{"compound": "cubic scandia", "space_group": "Ia3̄, #206", "system": "interstitial S diffusion, path: the lowest for long-range travel, charge +2", "method": "DFT (PBEsol)", "remark": "a rival form or path lies close; not checked against measurements", "lowest principal value of the saddle's elastic dipole less the ground state's orientation average (positive if it expands the crystal) [eV]": -9.7, "middle principal value of the saddle's elastic dipole less the ground state's orientation average (positive if it expands the crystal) [eV]": -6.7, "highest principal value of the saddle's elastic dipole less the ground state's orientation average (positive if it expands the crystal) [eV]": 11.3}
{"compound": "α-tantalum", "system": "vacancy-assisted diffusion of substitutional In on Ta sites, path: the lowest for long-range travel", "method": "r2SCAN meta-GGA", "remark": "a rival form or path lies close; the same calculation in PBEsol missed its lab check", "lowest principal value of the saddle's elastic dipole less the ground state's orientation average (positive if it expands the crystal) [eV]": -3.7, "middle principal value of the saddle's elastic dipole less the ground state's orientation average (positive if it expands the crystal) [eV]": 2.1, "highest principal value of the saddle's elastic dipole less the ground state's orientation average (positive if it expands the crystal) [eV]": 2.4}